Task: estimate the r2SCAN's bands fitted to HSE06's (with spin-orbit coupling) result for rock-salt CaTe (Fm-3m).
Answer: band gap of the bands used, in HSE06 with spin-orbit coupling 1.98 eV

Task: estimate the a calculation of effective masses (r2SCAN on HSE06's structure, without spin-orbit coupling) result for Al(NO3)3·6H2O (C2/c) (remark: or more).
Answer: mean hole mass 50.00 mₑ, hole mass in the lightest direction 50.00 mₑ and hole mass in the heaviest direction 50 mₑ

Task: estimate the HSEsol result for MgHgO2 (R-3m).
Answer: calculated least direct gap 3.64 eV, calculated band gap with spin-orbit coupling 3.02 eV, density 8.20 g/cm³ and energy above competing phases 10 meV/atom

Task: estimate the DFT-r2SCAN result for hexagonal Zn3RuSc2 (P6_3/mmc, hexagonal).
Answer: bulk modulus 116 GPa